Computed values

MoO₂Cl₂/W(110), clean surface, associative (non-dissociative) adsorption at 0.88 nm⁻² | r2SCAN+rVV10 (remark: partly dissociated, with a bond stretched by over 18%; at best metastable, as a reacted form is lower in r2SCAN+rVV10) | shortest interfacial Cl-W bond, adsorbate Cl to substrate W: 2.54 Å | shortest interfacial Mo-W bond, adsorbate Mo to substrate W: 2.36 Å | shortest interfacial O-W bond, adsorbate O to substrate W: 2.06 Å | largest change in Mo-O bond length on adsorption: 0.437 Å | largest change in Mo-Cl bond length on adsorption: 0.383 Å